Calculated properties

[r2SCAN+rVV10] amorphous hydrogenated silicon carbide (a-SiC:H) containing 42 at.% hydrogen (Si₄₀C₄₄H₆₀ model), reaction Si-C + HBr → Si-Br + H-C of one molecule with one Si-C bond, for one 1.9 Å bond chosen for a low-energy transition state, attacked Si bonded to 4 C, leaving C bonded to 4 Si at 84°, 104° and 136° to that bond (remark: the glass is a bond-switching model; the highest of 2 saddles; rough, as the saddle's unstable mode wasn't resolved): zero-point correction to the transition-state energy (relative to the free gas and the empty glass) = 0.12 eV
[r2SCAN+rVV10] amorphous SiBCN (hydrogen content 8 at.%, cell composition Si28B24N54C8H10), reaction B-N + CH3OH → B-OCH3 + H-N of one molecule with one B-N bond, for a typical B–N bond of 1.51 Å, with 2 N and 1 C neighbors on the attacked B and 1 B and 2 Si on the leaving N, whose other bonds make angles of 124° and 140° with this bond (remark: the glass is a bond-switching model; this glass's gap and easiest reactions may be those of defects; the attacked bond doesn't fully break): zero-point correction to the transition-state energy (relative to the free gas and the empty glass) = -0.05 eV, zero-point correction to the reaction energy (from the free gas and the empty glass) = 0.10 eV
[r2SCAN+rVV10] non-crystalline SiOₓ of composition x = 1.75 (Si₄₀O₇₀ cell), reaction Si-O + HCl → Si-Cl + H-O of one molecule with one Si-O bond, one typical site, bond length 1.62 Å, attacked Si bound to 3 O and 1 Si, leaving O bound to 2 Si with a bond angle of 156° (remark: the glass is a bond-switching model; rough, as the saddle's unstable mode wasn't resolved): zero-point correction to the transition-state energy (relative to the free gas and the empty glass) = 0.05 eV
[r2SCAN+rVV10] non-crystalline Hf₂Si₂O₅N₂, reaction Si-N + H2 → Si-H + H-N of one molecule with one Si-N bond, for a single 1.71 Å bond selected for its low transition-state energy, attacked Si coordinated by 2 O and 2 N, leaving N by 1 Si and 3 Hf at 84°, 123° and 134° to that bond (remark: a learned potential made the glass; other bonds change too; rough, as the saddle's unstable mode wasn't resolved; the attacked bond doesn't fully break; a higher saddle may lie on the way): zero-point correction to the transition-state energy (relative to the free gas and the empty glass) = 0.18 eV
[r2SCAN+rVV10] amorphous SiO₂ with one OH group per six Si atoms (Si₃₆O₇₅H₆ model), reaction Si-OH + HBr → Si-Br + H2O of one molecule with one Si-OH bond, attack at Si 4-fold coordinated by O, leaving O linked to 1 H and 1 Si with a 118° bond angle, one 1.62 Å bond chosen for low product energy (remark: the glass is a bond-switching model; rough, as the saddle's unstable mode wasn't resolved): zero-point correction to the transition-state energy (relative to the free gas and the empty glass) = 0.16 eV
[r2SCAN+rVV10] θ-TaN(0001) terminated by a full layer of NH at the sites of the next N layer, reaction N-TaCl4* + H → N-TaCl3* + HCl (ligand's removal by a hydrogen atom; following N-H* + TaCl5 → N-TaCl4* + HCl; the grafted Ta is bonded to one N of the surface), 0.89 nm² simulation cell (remark: its electronic state is in doubt): zero-point correction to the transition-state energy (relative to the separated reactants) = 0.04 eV, zero-point correction to the adsorption energy before reaction = 0.03 eV